DFT results

crystal, system, method, remark, "log10(reaction probability per collision from the gas) at 300 °C, site blocking by the layer ignored"
CH₃OH* → CH₂OH* + H* on Rh(111) precovered with 9.9 CO/nm², surface cell area 1.01 nm², harmonic transition-state theory on r²SCAN+rVV10//rev-vdW-DF2, "the same calculation in rev-vdW-DF2 missed its lab check on clean surfaces' barriers; the barrier may be too high, as the path starts above the reactants' lowest state; any barrier to entering the layer is left out; the slab's lower magnetic state isn't used", -3.7
reaction Mo(CH2CHCH2)Cp(CO)2* → MoCp(CO)2* + CH2CHCH2* on Mo(110) precovered with 1.7 CH2CHCH2 per nm², surface cell area 1.75 nm², harmonic transition-state theory on RPBE//rev-vdW-DF2, "may be too fast, as any rise to the separated fragments isn't counted", 0.0
the reaction O2* → 2 O* on Ru(0001) precovered with 1.3 dmbd per nm², "1.59 nm² cell, dmbd: 2,3-dimethylbutadiene", harmonic transition-state theory on rev-vdW-DF2, this method missed its lab check on clean surfaces' barriers; any barrier to entering the layer is left out, 0.0